beta-Ga2O3 [C2/m], Ca on Ga's site next to N on O's site, charge +3, spin 1/2, on the O site with 3 Ga at a mean 1.91 Å and the Ga site with 6 O at a mean 2.00 Å, about C1 symmetry, nucleus: Ca with 5 O at 2.13 to 2.33 Å, part of the defect, 3.39 Å from the atom with the most spin by DD-PBE0 on HSE06 geometries -> ⁴³Ca quadrupolar coupling constant C_Q -8.44 MHz, ∫(ρ↑ − ρ↓) dV over the atom's Voronoi cell 0.003 electrons